Calculations on the reaction O-H* + Ru(EtCp)2 → O-Ru(EtCp)* + EtCpH (Ru(EtCp)2 = bis(ethylcyclopentadienyl)ruthenium) at a full inhibitor layer of (3-aminopropyl)triethoxysilane (bound by APTES + H* → SiC7H18NO2* + C2H6O; 1.4 per nm²) on amorphous SiO2 with 4.1 OH per nm² (1.45 nm² cell, gas at 10 Pa) with transition-state theory on HSE06-D3(BJ)//r2SCAN+rVV10 (remark: not checked against measurements; an unconfirmed saddle; one patch of a glass that a learned potential made; the slab has a lower form; with estimated vibrations) yield an Arrhenius activation energy of the surface reaction starting from the adsorbed state at 250 °C of 2.90 eV, a common logarithm of the forward reaction rate coefficient (per second, from the adsorbed state) at 250 °C of -16.8, a log10 of the rate constant of the reverse reaction in s⁻¹ at 250 °C of 6.8 and a lg of the reactive collision probability at the surface at 250 °C of -27.6.